Computed values

rutile germania, complex formed by Al at the Ge position and N at the O position (Al(Ge)–N(O)), charge +1, spin 1/2, about C1 symmetry, nucleus: O with 1 N at 1.42 Å, 1 Al at 1.97 Å and 1 Ge at 2.03 Å, 1.42 Å from the atom with the most spin by PBEsol on HSE06 geometries (remark: this charge is never the stable one) → ¹⁷O hyperfine coupling (Axx + Ayy + Azz)/3 -5.70 MHz, uniaxial hyperfine constant b of the oxygen-17 nucleus (A∥ = a + 2b) -14.9 MHz, eQV_zz/h at the ¹⁷O nucleus -11.6 MHz, site spin magnetisation (Voronoi-cell integration) 0.079 electrons
Ru3 cluster adsorbed on monolayer MoTe₂, prior to any reaction with the substrate by r2SCAN+rVV10 (remark: this method missed its lab check; rests on an intact structure that is metastable against reacting with the surface; the flat form isn't level) → energy of the non-flat (heaped or upright) geometry referenced to the flat-lying geometry -0.02 eV
hexagonal gallium nitride, complex formed by Li at the Ga position and a N vacancy (Li(Ga)–V(N)), charge +1, atom: Li with 3 N at 1.93 to 1.94 Å, part of the defect by r2SCAN ΔSCF (remark: such values missed their lab check, which had only other elements) → Li 1s XPS chemical shift vs. Li on the Ga site (q = -2) 1.62 eV, initial-state contribution to the Li 1s core-level shift relative to substitutional Li on the Ga site in charge state -2 1.60 eV, final-state component of the Li 1s CLS (vs. Li_Ga with q = -2) 0.02 eV
reaction Cu(hfac)(cod)* → Cu(CF3C(O)CC(CF3)O)(cod)* + H* on Al-terminated θ-CuAl2(001) precovered with 13.7 H per nm², 1.83 nm² cell, cod: 1,5-cyclooctadiene, hfac: hexafluoroacetylacetonate by rev-vdW-DF2 (remark: this method missed its lab check on clean surfaces' barriers; the surface itself rearranges; the layer rearranges into a higher form than its reference, and a lower one may exist; may include a further rebuilding of the surface) → TS energy vs. gas-phase reactant -0.09 eV
SiH₃CH₃* scission to SiH₂CH₃* + H* over Ni-terminated δ-phase Ni₂Si (100) (lattice axes b < a < c) carrying 2.9 preadsorbed PF₃ per nm², lateral cell area: 1.05 nm² by RPBE//rev-vdW-DF2 (remark: it may split as it lands; the layer rearranges into a higher form than its reference, and a lower one may exist) → intrinsic activation energy of the surface step, from the adsorbed reactant 0.47 eV
zinc-blende SiGe (F4̄3m), complex formed by Sn at the Ge position and the F interstitial (Sn(Ge)–Fᵢ), an ordered alloy, charge +1, C1 but nearly Cs symmetry, local vibrational mode: the highest of 5 found about its light atoms, mainly a stretch of Si-F by DFT (r2SCAN) (remark: the defect has a further local mode, which wasn't calculated) → harmonic frequency shift on substituting ³⁰Si for ²⁸Si at a neighboring site 1.68 Å from the defect F atom -7.5 cm⁻¹
hydroxylated hexagonal La2O3(0001), with 10.0 OH per nm², band of the O-H stretch of hydrogen-bonded OH bonded to Hf and two La (one mode per cell) at the reacting site before the step O-H* + O-HfCl3* → (O)2HfCl2* + HCl (earlier: HfCl4 binds at O-H and loses Cl as HCl), 1.2 nm² cell by rev-vdW-DF2 (remark: such values missed their lab check in r2SCAN+rVV10; one of several forms of this termination) → harmonic wavenumber 3433 cm⁻¹
one Al atom adsorbed on the bare (0001) surface of α-Al₂O₃ by r2SCAN+rVV10 → shortest distance to an O atom at the transition state of the lowest-barrier hop 1.93 Å, transition-state height above the clean surface's topmost atom, for the lowest-barrier hop 1.36 Å, Bader charge at the saddle point of the lowest-barrier hop 1.03 e, abs(μ_spin) on the adatom (Hirshfeld, easiest-hop saddle) 0.06 Bohr magnetons
Rh(100) surface carrying 10.5 adsorbed chlorine atoms per nm², with no termination before adsorption, reaction Cl(g) → Cl(surface), A = 1.15 nm² per surface cell by rev-vdW-DF2//r2SCAN+rVV10 (remark: r2SCAN+rVV10 missed its lab check; r2SCAN+rVV10's magnetism here may be an artefact) → cumulative average reaction energy up to this coverage, starting from zero -3.17 eV
non-crystalline InGaZnO₄ carrying 6.9 OH per nm² of surface, N atom (in C4H13HfN2O; bonded to 2 C and Hf, and to Ga of the surface) of the adsorbed product of the step O-Hf(NMe2)3* + H2O → O-Hf(NMe2)2(OH)* + HNMe2 (earlier: Hf(NMe2)4 binds at O-H and loses NMe2 as HNMe2), coverage = 0.86/nm2 by r2SCAN+rVV10 (remark: one small patch, and a learned potential made the glass; the surface is metastable, as it has a lower form; the product may have lower forms) → N–C bond length 1.47 Å, N–Hf bond length 2.26 Å, N–Ga bond length to the surface 1.98 Å, vertical distance above the highest heavy atom of the adsorbate-free surface 0.8 Å
MoF₆ on aminated monoclinic HfO₂(001) bearing 3.8 nm⁻² bridging NH₂ and 3.8 nm⁻² bridging OH, associative (non-dissociative) adsorption at 0.95 nm⁻² by RPA+rSE@PBEsol//r2SCAN+rVV10 (remark: not checked against measurements; the surface is metastable, as it has a lower form; at best metastable, as a reacted form is lower in r2SCAN+rVV10) → adsorption energy, negative when adsorption is favourable -1.27 eV
zinc-blende ZnSe (F4̄3m), complex formed by Li at the Zn position and Li at the Zn position (Li(Zn)–Li(Zn)), charge 0, Cs symmetry, local vibrational mode: the highest of 4 by HSE06 at r2SCAN's lattice → vibrational wavenumber in the harmonic approximation using a cell with 64 sites and a single k point 502 cm⁻¹
rhodium silicide (Pnma), Na interstitial migration, lattice constants ordered as b < a < c by DFT (r2SCAN) → Bader charge on Na in the most stable configuration 0.75 e, local magnetic moment on Na in the most stable configuration 0 Bohr magnetons, defect relaxation volume in the ground state 19.7 Å³, closest Na-Si contact in the lowest-energy structure 2.39 Å, closest Na-Rh contact in the lowest-energy structure 2.40 Å
TaC (Fm-3m), I trapped at a vacancy of Ta by DFT (r2SCAN) (remark: not checked against measurements; the small cell strains the interstitial, raising its energy) → log10 of the vacancy concentration per host atom required to trap 50% of the I at 100 °C -97.3, log10 of the vacancy concentration per host atom required to trap 50% of the I at 400 °C -53.7, log10 of the vacancy concentration per host atom required to trap 50% of the I at 800 °C -33.5
amorphous InGaZnO_x (In/Ga/Zn molar ratio 1/3/6), O atom (bonded to 2 Ga and 1 Zn; 3.68 Å from the defect) at interstitial H (charge +1; as a hydroxyl; nearest metals Zn at 2.4 Å, Zn at 2.4 Å, Zn at 2.5 Å, In at 2.8 Å and Ga at 2.8 Å) by DFT (r2SCAN) (remark: not checked against measurements; a learned potential made the glass; includes a lasting rearrangement of the glass; without the cell's charged background, about 0.2 eV higher per unit of positive charge; with the core hole its sign may differ) → O 1s XPS binding energy shift (initial-state approximation) referenced to the mean of all O sites in the defect-free film -0.50 eV, change in the atom's initial-state O 1s binding energy on introducing the defect 0.03 eV
niobium disilicide (P6₂22), Al at the Si position (Al(Si)), element-rich limits at μi = μi(pure element) or where a vacancy formation energy reaches zero, other compounds neglected by DFT (r2SCAN) (remark: not checked against measurements) → solution energy of Al under Nb-rich conditions, relative to bulk Al -0.64 eV, solution energy of Al under Si-rich conditions, relative to bulk Al 0.16 eV
substitutional C on an O site with added H near the amorphous Al₂O₃/amorphous InGaZn₄O₇ interface, within non-crystalline InGaZn₄O₇, 1.9 Å from interface no. 1 by DFT (r2SCAN) (remark: one site in one model; includes a wider rearrangement of the stack; the passivant doesn't stay bonded at the defect; not checked against measurements) → energy gain on capture of a free H atom (positive if bound) without change of the charge state +4 1.51 eV, energy gain on capture of a free H atom (positive if bound) without change of the charge state 0 3.65 eV
rhombohedral LAO, Cu at the Al position (Cu(Al)), spin magnetic moments of 1 and 0 μB in charge states -1 and -2, respectively by DD-r2SCAN (remark: such values missed their lab check) → Franck–Condon shift dFC in charge state -1, from the geometry of charge state -2 1.23 eV, dimensionless Huang–Rhys coupling constant S for the defect relaxing in charge state -1 from its charge -2 geometry 30, accepting-mode phonon energy ħΩ for charge state -1, along the -1/-2 configuration coordinate 35 meV, Franck–Condon shift dFC in charge state -2, from the geometry of charge state -1 1.19 eV, dimensionless Huang–Rhys coupling constant S for the defect relaxing in charge state -2 from its charge -1 geometry 30, accepting-mode phonon energy ħΩ for charge state -2, along the -1/-2 configuration coordinate 34 meV
MoN (Pnma), C trapped at a vacancy of Mo, C next to 1 N, host N displaced off the lattice sites, including the vacancy's formation, C taken from CH4 with release of H2, removed Mo referred to the pure element by RPBE on rescaled r2SCAN geometries (remark: not checked against measurements; the defect's cell may have distorted, which slightly raises its energy) → solution energy without ZPE correction 4.59 eV, solution energy E_sol with r²SCAN ZPE 4.07 eV
clean (100)-oriented MgO surface, O atom (bonded to C and Si, and to Mg of the surface; one of 4 alike) of intact adsorbed Si(OEt)4, coverage = 0.71/nm2 by HSE06 ΔSCF on r2SCAN+rVV10 geometries (remark: its lab check passed, but had no case like this) → O 1s BE (vs. E_vac of the adsorbate-free surface, one-point calibration to experiment) 536.36 eV, O 1s core-level shift with respect to the substrate line 2.67 eV
amorphous In-Ga oxide (In:Ga = 1:5), O atom (bonded to 3 Ga; 2.67 Å from the defect) at an O vacancy holding one H (charge +1; as H on metal; the missing O was bonded to 3 Ga; nearest metals Ga at 1.5 Å, Ga at 1.9 Å, Ga at 3.4 Å, Ga at 3.6 Å and Ga at 3.6 Å) by HSE06 on r2SCAN geometries (remark: such values missed their lab check; a learned potential made the glass; includes a lasting rearrangement of the glass) → C_Q(¹⁷O) 5.32 MHz
gaseous BMe2Ph, name: dimethyl(phenyl)borane by CCSD(T)//ωB97X-D3(BJ) (remark: not checked against measurements; more diffuse functions might bind the anion more) → adiabatic electron affinity 0.07 eV, vertical detachment energy (VDE) of the anion 0.17 eV
β-ZrF₄ (100) surface, ligand transfer F* + In(CH3)3 → CH3* + InF(CH3)2, which hands CH3 to a top Zr atom (originally bonded to 6 F), A = 1.54 nm² per surface cell by r2SCAN+rVV10 (remark: not checked against measurements) → energy of the lowest-energy bound state located relative to the separated reactants -1.48 eV, E(separated products) − E(most strongly bound state found) 2.52 eV
cubic yttria, complex formed by Ca at the Y position and Hf at the Y position (Ca(Y)–Hf(Y)), charge -1, spin 1/2, on the Y site with 6 O at a mean 2.28 Å and the Y site with 6 O at a mean 2.28 Å, about C1 symmetry, nucleus: Hf with 6 O at 2.06 to 2.20 Å, part of the defect, 3.53 Å from the atom with the most spin by hybrid DFT (HSE06) (remark: hardly checked against measurements for such a metal; the isotropic part lacks core polarization) → ¹⁷⁷Hf Fermi contact hyperfine interaction 10.0 MHz, axial part (A∥ − A_iso)/2 of the ¹⁷⁷Hf hyperfine tensor 0.14 MHz